Computed values

r2SCAN+U run on RaBaFeTeO6 (space group I-4m2) finished: volume = 14.1 Å³/atom
r2SCAN+U run on AsFe2O5 (space group I41md) finished: net magnetic moment = 0.00 μB/atom
r2SCAN+U fit to orders, Monte Carlo run on F4Fe2O (space group Cc) finished: Néel temperature by the fit to orders = 350 K
DFT-PBE run on MnP4Si2 (space group Cm) finished: net magnetic moment = 0.14 μB/atom
r2SCAN+D4 run on Br2H6NP (space group P21/m) finished: density = 2.12 g/cm³
DFT-r2SCAN run on ClH2NdO2 (space group P21/m) finished: density = 4.66 g/cm³, energy above competing phases = -55 meV/atom
DFT-PBE run on Cl12Mn3Rb4 (space group Cmmm) finished: largest atomic moment = 4.09 μB, magnetisation = 0.00 T, lead of parallel spins over the best other order = -30 meV per magnetic atom
DFT-r2SCAN run on CrN (space group P63/mmc) finished: calculated band gap = 1.25 eV
DFT-PBE run on Cs3K3Pd2Pt (space group P-62m) finished: net magnetic moment = 0.00 μB/atom
DFT-r2SCAN run on O2SrYb (space group R-3m) finished: formation energy = -3.05 eV/atom
DFT-r2SCAN run on Suzuki phase CdCl8Na6 finished: volume = 23.5 Å³/atom
r2SCAN+rVV10 run on BaNiF6 (space group R-3) finished: net magnetic moment = 0.00 μB/atom
r2SCAN+rVV10 run on BrClSn (space group R-3) finished: volume = 37.9 Å³/atom
r2SCAN+rVV10 run on Cl2MgTe2W (space group P3m1) finished: formation energy = -1.14 eV/atom
PBEsol+DMFT at 600 K run on CrF7Li4 (space group F-43m) finished: magnetic ions' share of the states at the poorer edge of the gap by DMFT, taken as 0 if there is no gap or a wide band sets it = 90 %, mean lasting moment of the Cr atoms by DMFT = 2.9 μB
DFT-HSE06 run on AgI6MoRb2 (space group Fm-3m) finished: volume = 39.3 Å³/atom